Computed values

r2SCAN on r2SCAN+rVV10 geometries gives a surface O atom (bonded to Si, and to Zr of the adsorbate; 0.1 Å above the adsorbate-free surface's top heavy atom) beside reacted Zr(NEt2)4 (turned into C16H42N4Zr (with H2 from the slab, on O)) on SiO₂(101) (α-cristobalite, single SiOH: 4.9 nm⁻²) (adsorbed at a surface density of 0.61 × 10¹⁴ per cm²) (remark: other products may be lower) an initial-state Bader charge of O (no core hole) of -1.49 e and a Bader charge of O with the core hole (hole charge included) of -0.86 e.

r2SCAN on r2SCAN+rVV10 geometries gives a surface O atom (bonded to 5 Al; 2.2 Å below the adsorbate-free surface's top heavy atom; one of 2 alike) beside reacted AlHMe2 (split into CH3Al (on O), H (on Al) and CH3 (on Al)) on clean α-Al₂O₃(0001) slab (adsorbed at a surface density of 0.73 × 10¹⁴ per cm²) (remark: other products may be lower) an initial-state Bader charge of O (no core hole) of -1.70 e, a Bader charge of O with the core hole (hole charge included) of -0.99 e and a spread of initial-state O 1s binding-energy shifts over like sites (maximum minus minimum) of 0.13 eV.

r2SCAN on r2SCAN+rVV10 geometries predicts that a surface O atom (bonded to 2 Hf; 0.5 Å below the surface's top heavy atom; one of 2 alike) of bare amorphous HfO₂ substrate (remark: one small patch, and a learned potential made the glass) has an initial-state Bader charge of O (no core hole) of -1.22 e, a Bader charge of O with the core hole (hole charge included) of -0.73 e and a spread of initial-state O 1s binding-energy shifts over like sites (maximum minus minimum) of 0.25 eV.